First-principles data

formula & symmetry & case & theory & remark & result \\
\hline
monoclinic Co$_{3}$Cu$_{3}$Ta$_{2}$ & Cm, no. 8 & (010) slab, 9.0 Å film & LDA & - & calculated E$_{g}$ 0.00 eV \\
BeAg2SnTe4 & I-42m & Pb substituting for Ag, 1 in 8 & SCAN+rVV10 & doubtful: it includes the strain energy of another functional's geometry & ΔE$_{sub}$ 0.58 eV \\
rhombohedral Al$_{4}$Pt$_{2}$Ti & R-3m, no. 166 & (0001) slab, 13.8 Å film & PET-OMat-S (machine-learned potential) & - & surface energy γ 1.43 J m-2 \\
orthorhombic CoGaGe & Pnma, no. 62 & - & PBEsol & - & bulk elastic modulus 118 GPa \\
trigonal BMg$_{2}$ & P-3m1, no. 164 & (11-20) slab, 7.8 Å film & HSE06 & - & calculated E$_{g}$ 0.00 eV \\
orthorhombic LiO$_{2}$ (lithium superoxide) & Pbca, no. 61 & (001) slab, 3.7 Å film & HSE06 & - & calculated E$_{g}$ 2.47 eV \\
Ni4AgIn & F-43m & Fe substituting for Ni, 1 in 16 & HSE06 & doubtful: it includes the strain energy of another functional's geometry & ΔE$_{sub}$ -2.78 eV \\
rhombohedral CrCu$_{2}$S$_{8}$Ti$_{3}$ & R-3m, no. 166 & substitutional antimony impurity at the sulfur site ($\mathrm{Sb_{S}}$) (next to 1 Cu and 3 Ti), 1 in 16 & HSE06 & not the ground state & ΔE$_{sub}$ 2.62 eV \\
orthorhombic ordered Mg$_{0.5}$Zn$_{0.5}$O & Pna2$_{1}$, no. 33 & (100) slab, 11.3 Å film & HSE06 & - & CBM depth below vacuum 2.96 eV \\
tetragonal CaCs$_{2}$I$_{4}$ & I4/mmm, no. 139 & (100) slab, 15.1 Å film & rev-vdW-DF2 & - & ionisation energy 5.51 eV \\
orthorhombic AgLa$_{2}$Mg$_{4}$Rh & Amm2, no. 38 & substitutional yttrium impurity at the lanthanum site ($\mathrm{Y_{La}}$) (13-fold site), 1 in 8 & PBEsol & - & density of electronic states g(E) within roughly 0.4 eV on either side of the Fermi level 0.609 states/eV per atom \\
BaMg2Bi2 & I4/mmm & neutral Ba vacancy, 45-atom cell, from the pure elements & PBEsol & doubtful & ΔE$_{f}$ 2.83 eV \\
monoclinic Ag$_{2}$AlLa$_{8}$ & C2/m, no. 12 & (010) slab, 7.7 Å film & PBEsol & doubtful: the cells may differ in a second way, such as a distortion that only some of them made, so their differences needn't come from the stated change & density of electronic states g(E) within roughly 0.2 eV on either side of the Fermi level 1.440 states/eV per atom \\
L12 TiCo3 & Pm-3m & (311) surface, 6.4 Å film & r²SCAN & doubtful & workfunction 4.12 eV \\
orthorhombic IrMo$_{2}$ReTa$_{4}$ & Pmmm, no. 47 & - & r²SCAN & - & density 16.42 g/cc; ⟨d$_{NN}$⟩ 2.749 Å; a-axis lattice constant 3.221 Å; b lattice parameter 4.513 Å; cell parameter along the c axis 9.001 Å; mean nearest-neighbour (NN) distance of molybdenum for a coordination number of 8 2.770 Å \\
NaLi3Ti4Ir4Sn4 & P-43m & - & r²SCAN & - & CBM effective mass 0.84 mₑ \\
tetragonal Hf$_{3}$MgPd$_{12}$ & P4/mmm, no. 123 & substitutional cobalt impurity at the palladium site ($\mathrm{Co_{Pd}}$) (site 1 of 5), 1 in 24 & r²SCAN & - & a-axis lattice constant 3.981 Å; cell parameter along the c axis 15.68 Å; avg. dopant–NN distance (12 neighbors) 2.770 Å; change in average atomic volume -0.766 % \\
hexagonal WSe$_{2}$ (tungsten diselenide) & P-6m2, no. 187 & neutral vacancy on the tungsten sublattice ($\mathrm{V_{W}}$) (site 3 of 3), 36-atom cell & rVV10 & - & calculated energy of the lowest unoccupied state relative to the highest occupied state 0.000 eV \\
cubic H$_{6}$KRhSr & F-43m, no. 216 & substitutional ruthenium impurity at the rhodium site ($\mathrm{Ru_{Rh}}$), 1 in 8 & r²SCAN & doubtful & largest local magnetic moment (spin contribution) 0.601 μB \\
trigonal H$_{2}$ILa & P-3m1, no. 164 & - & HSE06+D3 & - & calculated E$_{g}$ 2.96 eV \\
trigonal MoTe$_{4}$V & P-3m1, no. 164 & substitutional antimony impurity at the vanadium site ($\mathrm{Sb_{V}}$), 1 in 6 & r2SCAN+rVV10 & doubtful & cell parameter along the c axis 28.14 Å \\
orthorhombic BaZnOS (barium zinc oxysulfide) & Pca2$_{1}$, no. 29 & (100) slab, 12.5 Å film & PBEsol & - & ionisation energy 4.31 eV \\
rhombohedral AlCoMo$_{3}$Nb$_{3}$ & R3, no. 146 & neutral interstitial nitrogen ($\mathrm{N_{i}}$), 32-atom cell & r2SCAN+rVV10 & - & density of electronic states g(E) within roughly 0.4 eV on either side of the Fermi level 0.782 states/eV per atom; spin polarization ratio near the Fermi energy 3.95 %; total spin magnetic moment of the cell 7.741 μB; largest local magnetic moment (spin contribution) 1.696 μB \\
nevskite (bismuth monoselenide) & P-3m1, no. 164 & substitutional tantalum impurity at the bismuth site ($\mathrm{Ta_{Bi}}$) (site 1 of 3), 1 in 18 & SCAN+rVV10 & doubtful: it includes the strain energy of another functional's geometry & ΔE$_{sub}$ 0.39 eV \\
trigonal ClSbTe & P3m1, no. 156 & neutral tellurium-on-chlorine antisite ($\mathrm{Te_{Cl}}$), 27-atom cell & r2SCAN+D3(BJ) & - & calculated max. energy gap near E$_{F}$ 0.563 eV; calculated energy of the lowest unoccupied state relative to the highest occupied state 0.000 eV \\
trigonal Ba$_{3}$O$_{9}$SrTa$_{2}$ & P-3m1, no. 164 & substitutional hydrogen impurity at the oxygen site ($\mathrm{H_{O}}$) (6-fold site), 1 in 27 & HSE06 & doubtful: it includes the strain energy of another functional's geometry & ΔE$_{sub}$ 5.79 eV \\
fluorite protactinium dioxide & - & (110) slab, 9.5 Å film & HISS & - & density of electronic states g(E) within roughly 0.2 eV on either side of the Fermi level 0.547 states/eV per atom \\
orthorhombic Cu$_{2}$Ti & Cmcm, no. 63 & - & LDA & - & density of electronic states g(E) within roughly 0.4 eV on either side of the Fermi level 0.607 states/eV per atom \\
rhombohedral CaFNSr & R3m, no. 160 & substitutional sulfur impurity at the fluorine site ($\mathrm{S_{F}}$), 1 in 13 & PBEsol & - & total spin magnetic moment of the cell 1 μB; largest local magnetic moment (spin contribution) 0.083 μB \\
tetragonal BaCr$_{2}$O$_{8}$Pb & I-4, no. 82 & - & HSE06 & - & density 5.330 g/cc; ⟨d$_{NN}$⟩ 1.813 Å; a-axis lattice constant 5.287 Å; cell parameter along the c axis 12.85 Å; mean nearest-neighbour (NN) distance of barium for a coordination number of 8 2.754 Å; mean nearest-neighbour (NN) distance of lead for a coordination number of 8 2.688 Å \\
Mo3Pd2N & P4132 & (001) surface, 10.2 Å film & r2SCAN+SOC & doubtful: it includes the strain energy of another functional's geometry & surface energy γ 2.71 J m-2 \\
Mg2RuH4 & Cmcm & Rh substituting for Ru, 1 in 8 & r2SCAN+rVV10 & - & calculated max. energy gap near E$_{F}$ 1.034 eV; calculated energy of the lowest unoccupied state relative to the highest occupied state 0.000 eV \\